crystal; system; functional; remark; ⁶⁷Zn quadrupolar coupling constant C_Q [MHz]; quadrupolar asymmetry
a-InGaZnO4 (low density, 4.75 g/cc); Zn atom (bonded to 4 O at 1.91 to 2.05 Å), pristine, quenched model 2; DFT-r2SCAN; "such values missed their lab check; a learned potential made the glass"; -18.4; 0.15